Computed values

crystal  symmetry  case  theory  result
CoNi2InSb(11-20)  P-6m2, No. 187  film 8.2 angstroms in thickness  SCAN+rVV10  net magnetic moment μ 0.32 μB per atom
Ta2RuCo5  Cmmm, No. 65  Ag(Ru), 1 of 4 replaced  DFT-PBEsol  mean density of states in a window of roughly ±0.4 eV centred on EF 1.075 states/eV per atom